With DFT (r2SCAN), we obtain for Li2YLuSeS3 in No. 6 (remark: doubtful) an electron band mass of 0.46 m_0.
With DFT (r2SCAN), we obtain for MgHg2Zn5S8 in No. 156 an electron band mass of 0.19 m_0.